Calculated properties

| Formula | Case | Theory | Remark | Result |
|---|---|---|---|---|
| O_i near the a-SiO2/1L-MoS2 interface | 0.1 Å into the monolayer MoS2 from interface 1, bonded to 1 S at charge 0, bonded to 1 S at charge -2 | HSE06+D3(BJ) | one site in one model; one charge is only metastable; includes a wider rearrangement of the stack; not converged with the cell's size; a charge may be bound only by the small cell; this method missed its lab check | Fermi level at the -1/-2 charge-state crossover, relative to the monolayer MoS2 VBM 2.39 eV; E_CBM(monolayer MoS2) − ε(-1/-2) -0.27 eV; E(-1/-2) − EV, with EV of amorphous SiO2 5.09 eV; E_CBM(a-SiO2) − ε(-1/-2) 2.38 eV |
| S_O near the a-HfO2/monolayer MoS2 interface | distance to interface 2 = 0.9 Å, in a-HfO2, Hf coordination number 3 | r2SCAN+rVV10 | one site in one model; a nearby site is lower; a lower state of another sort isn't counted; includes a wider rearrangement of the stack; not converged with the cell's size; an unsure charge correction; the same calculation in HSE06 missed its lab check | Fermi level at the +6/+2 charge-state crossover, relative to the monolayer MoS2 VBM 1.03 eV |